DFT results

crystal  space group  method  result
LaTiSbO6  #149  r2SCAN, harmonic  lowest optical phonon at Γ (negative if imaginary) by r2SCAN 109 cm⁻¹; highest phonon at Γ without the LO shift by r2SCAN 680 cm⁻¹; lowest phonon among the waves that double the cell (negative if imaginary) by r2SCAN 15 cm⁻¹; most imaginary phonon (negative, or 0 if there is none) by r2SCAN 0 cm⁻¹; top of the phonon spectrum by r2SCAN 714 cm⁻¹; mean phonon frequency by r2SCAN 363 cm⁻¹
BiMg2O4  #227  r2SCAN, harmonic  lowest optical phonon at Γ (negative if imaginary) by r2SCAN 97 cm⁻¹; highest phonon at Γ without the LO shift by r2SCAN 625 cm⁻¹; lowest phonon among the waves that double the cell (negative if imaginary) by r2SCAN 68 cm⁻¹; most imaginary phonon (negative, or 0 if there is none) by r2SCAN 0 cm⁻¹; top of the phonon spectrum by r2SCAN 625 cm⁻¹; mean phonon frequency by r2SCAN 327 cm⁻¹
Sr3Nb2O7  #139  r2SCAN, harmonic  lowest optical phonon at Γ (negative if imaginary) by r2SCAN 77 cm⁻¹; highest phonon at Γ without the LO shift by r2SCAN 621 cm⁻¹; lowest phonon among the waves that double the cell (negative if imaginary) by r2SCAN -57 cm⁻¹; most imaginary phonon (negative, or 0 if there is none) by r2SCAN -57 cm⁻¹; top of the phonon spectrum by r2SCAN 750 cm⁻¹
BaTl2Sb  #123  r2SCAN+rVV10, harmonic  lowest optical phonon at Γ (negative if imaginary) by r2SCAN -74 cm⁻¹; highest phonon at Γ without the LO shift by r2SCAN 112 cm⁻¹; lowest phonon among the waves that double the cell (negative if imaginary) by r2SCAN -30 cm⁻¹; most imaginary phonon (negative, or 0 if there is none) by r2SCAN -74 cm⁻¹; top of the phonon spectrum by r2SCAN 122 cm⁻¹
Y5Se3  #62  r2SCAN, harmonic  lowest optical phonon at Γ (negative if imaginary) by r2SCAN 38 cm⁻¹; highest phonon at Γ without the LO shift by r2SCAN 233 cm⁻¹; lowest phonon among the waves that double the cell (negative if imaginary) by r2SCAN 18 cm⁻¹; most imaginary phonon (negative, or 0 if there is none) by r2SCAN 0 cm⁻¹; top of the phonon spectrum by r2SCAN 240 cm⁻¹; mean phonon frequency by r2SCAN 127 cm⁻¹
Zr3C2N  #164  r2SCAN, harmonic  lowest optical phonon at Γ (negative if imaginary) by r2SCAN 136 cm⁻¹; highest phonon at Γ without the LO shift by r2SCAN 628 cm⁻¹; lowest phonon among the waves that double the cell (negative if imaginary) by r2SCAN 89 cm⁻¹; most imaginary phonon (negative, or 0 if there is none) by r2SCAN 0 cm⁻¹; top of the phonon spectrum by r2SCAN 664 cm⁻¹; mean phonon frequency by r2SCAN 362 cm⁻¹
Mg2InPN4  Pmn21  r2SCAN, harmonic  lowest optical phonon at Γ (negative if imaginary) by r2SCAN 112 cm⁻¹; highest phonon at Γ without the LO shift by r2SCAN 908 cm⁻¹; lowest phonon among the waves that double the cell (negative if imaginary) by r2SCAN 78 cm⁻¹; most imaginary phonon (negative, or 0 if there is none) by r2SCAN 0 cm⁻¹; top of the phonon spectrum by r2SCAN 980 cm⁻¹; mean phonon frequency by r2SCAN 468 cm⁻¹
Cs2AuBr5  #107  r2SCAN+rVV10, harmonic  lowest optical phonon at Γ (negative if imaginary) by r2SCAN 25 cm⁻¹; highest phonon at Γ without the LO shift by r2SCAN 230 cm⁻¹; lowest phonon among the waves that double the cell (negative if imaginary) by r2SCAN 15 cm⁻¹; most imaginary phonon (negative, or 0 if there is none) by r2SCAN 0 cm⁻¹; top of the phonon spectrum by r2SCAN 232 cm⁻¹; mean phonon frequency by r2SCAN 89 cm⁻¹
BaIn2Bi  Cmcm  r2SCAN+rVV10, harmonic  lowest optical phonon at Γ (negative if imaginary) by r2SCAN -8 cm⁻¹; highest phonon at Γ without the LO shift by r2SCAN 144 cm⁻¹; lowest phonon among the waves that double the cell (negative if imaginary) by r2SCAN -13 cm⁻¹; most imaginary phonon (negative, or 0 if there is none) by r2SCAN -13 cm⁻¹; top of the phonon spectrum by r2SCAN 145 cm⁻¹
BaBe2N2  I4/mcm  r2SCAN+rVV10, harmonic  lowest optical phonon at Γ (negative if imaginary) by r2SCAN 85 cm⁻¹; highest phonon at Γ without the LO shift by r2SCAN 1009 cm⁻¹; lowest phonon among the waves that double the cell (negative if imaginary) by r2SCAN 77 cm⁻¹; most imaginary phonon (negative, or 0 if there is none) by r2SCAN 0 cm⁻¹; top of the phonon spectrum by r2SCAN 1056 cm⁻¹; mean phonon frequency by r2SCAN 487 cm⁻¹
Ti4GaN2  #194  r2SCAN, harmonic  lowest optical phonon at Γ (negative if imaginary) by r2SCAN 15 cm⁻¹; highest phonon at Γ without the LO shift by r2SCAN 587 cm⁻¹; lowest phonon among the waves that double the cell (negative if imaginary) by r2SCAN 9 cm⁻¹; most imaginary phonon (negative, or 0 if there is none) by r2SCAN 0 cm⁻¹; top of the phonon spectrum by r2SCAN 603 cm⁻¹; mean phonon frequency by r2SCAN 327 cm⁻¹
Sr7ZrSi6O21  #148  r2SCAN, harmonic  lowest optical phonon at Γ (negative if imaginary) by r2SCAN -51 cm⁻¹; highest phonon at Γ without the LO shift by r2SCAN 1058 cm⁻¹; lowest phonon among the waves that double the cell (negative if imaginary) by r2SCAN -27 cm⁻¹; most imaginary phonon (negative, or 0 if there is none) by r2SCAN -51 cm⁻¹; top of the phonon spectrum by r2SCAN 1070 cm⁻¹
Nb4Ga2C  #227  r2SCAN, harmonic  lowest optical phonon at Γ (negative if imaginary) by r2SCAN -90 cm⁻¹; highest phonon at Γ without the LO shift by r2SCAN 571 cm⁻¹; lowest phonon among the waves that double the cell (negative if imaginary) by r2SCAN -68 cm⁻¹; most imaginary phonon (negative, or 0 if there is none) by r2SCAN -90 cm⁻¹; top of the phonon spectrum by r2SCAN 571 cm⁻¹
Na2MgGeTe4  I-42m  r2SCAN, harmonic  lowest optical phonon at Γ (negative if imaginary) by r2SCAN 52 cm⁻¹; highest phonon at Γ without the LO shift by r2SCAN 268 cm⁻¹; lowest phonon among the waves that double the cell (negative if imaginary) by r2SCAN 26 cm⁻¹; most imaginary phonon (negative, or 0 if there is none) by r2SCAN 0 cm⁻¹; top of the phonon spectrum by r2SCAN 284 cm⁻¹; mean phonon frequency by r2SCAN 114 cm⁻¹
Ca2Mn2As2O  #12  harmonic phonons (r2SCAN, with PBEsol+U's Born charges)  lowest optical phonon at Γ (negative if imaginary) by r2SCAN 87 cm⁻¹; highest phonon at Γ without the LO shift by r2SCAN 557 cm⁻¹; lowest phonon among the waves that double the cell (negative if imaginary) by r2SCAN 32 cm⁻¹; most imaginary phonon (negative, or 0 if there is none) by r2SCAN 0 cm⁻¹; top of the phonon spectrum by r2SCAN 607 cm⁻¹; mean phonon frequency by r2SCAN 183 cm⁻¹
PbGa4O7  #15  r2SCAN, harmonic  lowest optical phonon at Γ (negative if imaginary) by r2SCAN 50 cm⁻¹; highest phonon at Γ without the LO shift by r2SCAN 818 cm⁻¹; lowest phonon among the waves that double the cell (negative if imaginary) by r2SCAN 17 cm⁻¹; most imaginary phonon (negative, or 0 if there is none) by r2SCAN 0 cm⁻¹; top of the phonon spectrum by r2SCAN 834 cm⁻¹; mean phonon frequency by r2SCAN 352 cm⁻¹
CaRhBi2  #129  r2SCAN+rVV10, harmonic  lowest optical phonon at Γ (negative if imaginary) by r2SCAN 37 cm⁻¹; highest phonon at Γ without the LO shift by r2SCAN 175 cm⁻¹; lowest phonon among the waves that double the cell (negative if imaginary) by r2SCAN 23 cm⁻¹; most imaginary phonon (negative, or 0 if there is none) by r2SCAN 0 cm⁻¹; top of the phonon spectrum by r2SCAN 179 cm⁻¹; mean phonon frequency by r2SCAN 109 cm⁻¹
Fe3Ni3Pt2  #47  r2SCAN, harmonic  lowest optical phonon at Γ (negative if imaginary) by r2SCAN 94 cm⁻¹; highest phonon at Γ without the LO shift by r2SCAN 253 cm⁻¹; lowest phonon among the waves that double the cell (negative if imaginary) by r2SCAN 57 cm⁻¹; most imaginary phonon (negative, or 0 if there is none) by r2SCAN 0 cm⁻¹; top of the phonon spectrum by r2SCAN 273 cm⁻¹; mean phonon frequency by r2SCAN 179 cm⁻¹
Ti2PbC MAX phase  -  r2SCAN+rVV10, harmonic  lowest optical phonon at Γ (negative if imaginary) by r2SCAN 45 cm⁻¹; highest phonon at Γ without the LO shift by r2SCAN 609 cm⁻¹; lowest phonon among the waves that double the cell (negative if imaginary) by r2SCAN 33 cm⁻¹; most imaginary phonon (negative, or 0 if there is none) by r2SCAN 0 cm⁻¹; top of the phonon spectrum by r2SCAN 609 cm⁻¹; mean phonon frequency by r2SCAN 290 cm⁻¹
NiTaO4  #109  harmonic phonons (r2SCAN, with PBEsol+U's Born charges)  lowest optical phonon at Γ (negative if imaginary) by r2SCAN 109 cm⁻¹; highest phonon at Γ without the LO shift by r2SCAN 847 cm⁻¹; lowest phonon among the waves that double the cell (negative if imaginary) by r2SCAN 57 cm⁻¹; most imaginary phonon (negative, or 0 if there is none) by r2SCAN 0 cm⁻¹; top of the phonon spectrum by r2SCAN 847 cm⁻¹; mean phonon frequency by r2SCAN 374 cm⁻¹
beta-Al2TiO5  Cmcm  r2SCAN, harmonic  lowest optical phonon at Γ (negative if imaginary) by r2SCAN 167 cm⁻¹; highest phonon at Γ without the LO shift by r2SCAN 896 cm⁻¹; lowest phonon among the waves that double the cell (negative if imaginary) by r2SCAN 89 cm⁻¹; most imaginary phonon (negative, or 0 if there is none) by r2SCAN 0 cm⁻¹; top of the phonon spectrum by r2SCAN 957 cm⁻¹; mean phonon frequency by r2SCAN 457 cm⁻¹
LiPd7As2  #139  r2SCAN, harmonic  lowest optical phonon at Γ (negative if imaginary) by r2SCAN 67 cm⁻¹; highest phonon at Γ without the LO shift by r2SCAN 327 cm⁻¹; lowest phonon among the waves that double the cell (negative if imaginary) by r2SCAN 35 cm⁻¹; most imaginary phonon (negative, or 0 if there is none) by r2SCAN 0 cm⁻¹; top of the phonon spectrum by r2SCAN 327 cm⁻¹; mean phonon frequency by r2SCAN 155 cm⁻¹
TeSO4  #9  r2SCAN, harmonic  lowest optical phonon at Γ (negative if imaginary) by r2SCAN 78 cm⁻¹; highest phonon at Γ without the LO shift by r2SCAN 1028 cm⁻¹; lowest phonon among the waves that double the cell (negative if imaginary) by r2SCAN 37 cm⁻¹; most imaginary phonon (negative, or 0 if there is none) by r2SCAN 0 cm⁻¹; top of the phonon spectrum by r2SCAN 1085 cm⁻¹; mean phonon frequency by r2SCAN 389 cm⁻¹
V2GaN MAX phase  -  r2SCAN, harmonic  lowest optical phonon at Γ (negative if imaginary) by r2SCAN 86 cm⁻¹; highest phonon at Γ without the LO shift by r2SCAN 599 cm⁻¹; lowest phonon among the waves that double the cell (negative if imaginary) by r2SCAN 52 cm⁻¹; most imaginary phonon (negative, or 0 if there is none) by r2SCAN 0 cm⁻¹; top of the phonon spectrum by r2SCAN 641 cm⁻¹; mean phonon frequency by r2SCAN 300 cm⁻¹